Simulation summary

PBEsol run on BaIrCuZn (R3m) finished: volume per atom = 22.1 Å³/atom